We ran DFT-HSE06 on Lu2GeTe in R-3m and found that its MFP below which phonons contribute 50% of κ_lat at 300 K (HSE06, BTE) is 35.7 nm and its proportion of heat-carrying phonon scattering due to 4-phonon interactions at 300 K (Peierls-Boltzmann equation, HSE06 hybrid functional) is 14.0 %. When RbV(HPO3)2 in Cmc21 is calculated with DFT-HSE06, the MFP below which phonons contribute 50% of κ_lat at 300 K (HSE06, BTE) is 6.9 nm and the proportion of heat-carrying phonon scattering due to 4-phonon interactions at 300 K (Peierls-Boltzmann equation, HSE06 hybrid functional) is 21.0 %. When Cu2InSe3 in Cc is calculated with DFT-HSE06, the MFP below which phonons contribute 50% of κ_lat at 300 K (HSE06, BTE) is 95.7 nm and the proportion of heat-carrying phonon scattering due to 4-phonon interactions at 300 K (Peierls-Boltzmann equation, HSE06 hybrid functional) is 16.5 %. When EuGd2S4 in I-42d is calculated with DFT-HSE06, the MFP below which phonons contribute 50% of κ_lat at 300 K (HSE06, BTE) is 21.6 nm and the proportion of heat-carrying phonon scattering due to 4-phonon interactions at 300 K (Peierls-Boltzmann equation, HSE06 hybrid functional) is 7.5 %. When Zr3Al3N in Fd-3m is calculated with DFT-HSE06, the MFP below which phonons contribute 50% of κ_lat at 300 K (HSE06, BTE) is 69.3 nm and the proportion of heat-carrying phonon scattering due to 4-phonon interactions at 300 K (Peierls-Boltzmann equation, HSE06 hybrid functional) is 3.7 %. We ran DFT-HSE06 on BaSr2Y2Cu2PtO10 in Cm and found that its MFP below which phonons contribute 50% of κ_lat at 300 K (HSE06, BTE) is 9.5 nm, its proportion of heat-carrying phonon scattering due to 4-phonon interactions at 300 K (Peierls-Boltzmann equation, HSE06 hybrid functional) is 13.0 % and its proportion of κ_lat remaining with grain-boundary scattering in 50 nm grains at 300 K (HSE06 hybrid functional) is 77.4 %. We ran DFT-HSE06 on LiY2TlO in P4/mmm and found that its MFP below which phonons contribute 50% of κ_lat at 300 K (HSE06, BTE) is 15.3 nm and its proportion of heat-carrying phonon scattering due to 4-phonon interactions at 300 K (Peierls-Boltzmann equation, HSE06 hybrid functional) is 10.3 %. We ran DFT-HSE06 on Mg2VO3 in P-3m1 and found that its MFP below which phonons contribute 50% of κ_lat at 300 K (HSE06, BTE) is 25.8 nm and its proportion of heat-carrying phonon scattering due to 4-phonon interactions at 300 K (Peierls-Boltzmann equation, HSE06 hybrid functional) is 7.1 %. When SrV4O9 in P4/n is calculated with DFT-HSE06, the MFP below which phonons contribute 50% of κ_lat at 300 K (HSE06, BTE) is 49.2 nm and the proportion of heat-carrying phonon scattering due to 4-phonon interactions at 300 K (Peierls-Boltzmann equation, HSE06 hybrid functional) is 6.2 %. When Mn4Ta2O9 in P-3c1 is calculated with DFT-HSE06, the MFP below which phonons contribute 50% of κ_lat at 300 K (HSE06, BTE) is 29.3 nm and the proportion of heat-carrying phonon scattering due to 4-phonon interactions at 300 K (Peierls-Boltzmann equation, HSE06 hybrid functional) is 9.5 %. We ran DFT-HSE06 on cobalt blue (CoAl2O4) and found that its MFP below which phonons contribute 50% of κ_lat at 300 K (HSE06, BTE) is 102.9 nm and its proportion of heat-carrying phonon scattering due to 4-phonon interactions at 300 K (Peierls-Boltzmann equation, HSE06 hybrid functional) is 2.6 %. When MnVO4 in Imma is calculated with DFT-HSE06, the MFP below which phonons contribute 50% of κ_lat at 300 K (HSE06, BTE) is 16.9 nm and the proportion of heat-carrying phonon scattering due to 4-phonon interactions at 300 K (Peierls-Boltzmann equation, HSE06 hybrid functional) is 21.7 %. When FeCr2S4 (iron thiochromite) in C2/m is calculated with DFT-HSE06, the MFP below which phonons contribute 50% of κ_lat at 300 K (HSE06, BTE) is 24.9 nm, the proportion of heat-carrying phonon scattering due to 4-phonon interactions at 300 K (Peierls-Boltzmann equation, HSE06 hybrid functional) is 6.9 % and the proportion of κ_lat remaining with grain-boundary scattering in 50 nm grains at 300 K (HSE06 hybrid functional) is 61.2 %. We ran DFT-HSE06 on inverse spinel diiron nickel tetraoxide in Imma and found that its MFP below which phonons contribute 50% of κ_lat at 300 K (HSE06, BTE) is 195.0 nm, its proportion of heat-carrying phonon scattering due to 4-phonon interactions at 300 K (Peierls-Boltzmann equation, HSE06 hybrid functional) is 4.2 % and its κL enhancement of the isotopically pure crystal over natural abundance at 300 K in HSE06 is 0.85 %. We ran DFT-HSE06 on Sr7Pb3N2 in Cmmm and found that its MFP below which phonons contribute 50% of κ_lat at 300 K (HSE06, BTE) is 7.8 nm and its proportion of heat-carrying phonon scattering due to 4-phonon interactions at 300 K (Peierls-Boltzmann equation, HSE06 hybrid functional) is 9.8 %. We ran DFT-HSE06 on spinel iron(II) orthogermanate and found that its MFP below which phonons contribute 50% of κ_lat at 300 K (HSE06, BTE) is 40.5 nm and its proportion of heat-carrying phonon scattering due to 4-phonon interactions at 300 K (Peierls-Boltzmann equation, HSE06 hybrid functional) is 3.5 %. We ran DFT-HSE06 on Au3SnP7 in P21/m and found that its MFP below which phonons contribute 50% of κ_lat at 300 K (HSE06, BTE) is 45.9 nm and its proportion of heat-carrying phonon scattering due to 4-phonon interactions at 300 K (Peierls-Boltzmann equation, HSE06 hybrid functional) is 11.3 %. We ran DFT-HSE06 on sigma-Ni2P2O7 in P21/c and found that its MFP below which phonons contribute 50% of κ_lat at 300 K (HSE06, BTE) is 12.8 nm and its proportion of heat-carrying phonon scattering due to 4-phonon interactions at 300 K (Peierls-Boltzmann equation, HSE06 hybrid functional) is 17.9 %. We ran DFT-HSE06 on Na4CuO3 in Cc and found that its MFP below which phonons contribute 50% of κ_lat at 300 K (HSE06, BTE) is 2.6 nm and its proportion of heat-carrying phonon scattering due to 4-phonon interactions at 300 K (Peierls-Boltzmann equation, HSE06 hybrid functional) is 25.1 %. When In2SnSe in I-42d is calculated with DFT-HSE06, the MFP below which phonons contribute 50% of κ_lat at 300 K (HSE06, BTE) is 86.9 nm and the proportion of heat-carrying phonon scattering due to 4-phonon interactions at 300 K (Peierls-Boltzmann equation, HSE06 hybrid functional) is 14.7 %. When Ca3MnO4 in C2/m is calculated with DFT-HSE06, the MFP below which phonons contribute 50% of κ_lat at 300 K (HSE06, BTE) is 7.2 nm and the proportion of heat-carrying phonon scattering due to 4-phonon interactions at 300 K (Peierls-Boltzmann equation, HSE06 hybrid functional) is 19.0 %. When CuSc5Se4 in I4/m is calculated with DFT-HSE06, the MFP below which phonons contribute 50% of κ_lat at 300 K (HSE06, BTE) is 22.2 nm and the proportion of heat-carrying phonon scattering due to 4-phonon interactions at 300 K (Peierls-Boltzmann equation, HSE06 hybrid functional) is 9.4 %. We ran DFT-HSE06 on ZrTiInN in P-3m1 and found that its MFP below which phonons contribute 50% of κ_lat at 300 K (HSE06, BTE) is 37.1 nm, its proportion of heat-carrying phonon scattering due to 4-phonon interactions at 300 K (Peierls-Boltzmann equation, HSE06 hybrid functional) is 7.0 % and its κL enhancement of the isotopically pure crystal over natural abundance at 300 K in HSE06 is 7.87 %. We ran DFT-HSE06 on Ra2Cu3O5 in Cmmm and found that its MFP below which phonons contribute 50% of κ_lat at 300 K (HSE06, BTE) is 24.8 nm and its proportion of heat-carrying phonon scattering due to 4-phonon interactions at 300 K (Peierls-Boltzmann equation, HSE06 hybrid functional) is 7.7 %. We ran DFT-HSE06 on MnV2O5 in Cmcm and found that its MFP below which phonons contribute 50% of κ_lat at 300 K (HSE06, BTE) is 46.6 nm and its proportion of heat-carrying phonon scattering due to 4-phonon interactions at 300 K (Peierls-Boltzmann equation, HSE06 hybrid functional) is 6.1 %. We ran DFT-HSE06 on double perovskite barium manganese tungstate and found that its MFP below which phonons contribute 50% of κ_lat at 300 K (HSE06, BTE) is 7.7 nm and its proportion of heat-carrying phonon scattering due to 4-phonon interactions at 300 K (Peierls-Boltzmann equation, HSE06 hybrid functional) is 15.4 %. When Sr3IrO6 in P21/c is calculated with DFT-HSE06, the MFP below which phonons contribute 50% of κ_lat at 300 K (HSE06, BTE) is 16.8 nm and the proportion of heat-carrying phonon scattering due to 4-phonon interactions at 300 K (Peierls-Boltzmann equation, HSE06 hybrid functional) is 15.0 %. We ran DFT-HSE06 on CrSnSbO6 in P42nm and found that its MFP below which phonons contribute 50% of κ_lat at 300 K (HSE06, BTE) is 132.9 nm and its proportion of heat-carrying phonon scattering due to 4-phonon interactions at 300 K (Peierls-Boltzmann equation, HSE06 hybrid functional) is 2.4 %. When TlBa2FeO5 in Cmc21 is calculated with DFT-HSE06, the MFP below which phonons contribute 50% of κ_lat at 300 K (HSE06, BTE) is 4.9 nm and the proportion of heat-carrying phonon scattering due to 4-phonon interactions at 300 K (Peierls-Boltzmann equation, HSE06 hybrid functional) is 17.0 %. When Mn(SeO3)2 (manganese(IV) selenite) in P21/c is calculated with DFT-HSE06, the MFP below which phonons contribute 50% of κ_lat at 300 K (HSE06, BTE) is 70.1 nm, the proportion of heat-carrying phonon scattering due to 4-phonon interactions at 300 K (Peierls-Boltzmann equation, HSE06 hybrid functional) is 8.5 % and the proportion of κ_lat remaining with grain-boundary scattering in 50 nm grains at 300 K (HSE06 hybrid functional) is 46.2 %. When Sc7Au2Te2 in Imm2 is calculated with DFT-HSE06, the MFP below which phonons contribute 50% of κ_lat at 300 K (HSE06, BTE) is 43.0 nm and the four-phonon contribution to the total scattering rate of heat-carrying phonons at 300 K (HSE06) is 6.12 %. When FeAs2O6 in P-31m is calculated with DFT-HSE06, the MFP below which phonons contribute 50% of κ_lat at 300 K (HSE06, BTE) is 39.1 nm and the proportion of heat-carrying phonon scattering due to 4-phonon interactions at 300 K (Peierls-Boltzmann equation, HSE06 hybrid functional) is 5.6 %.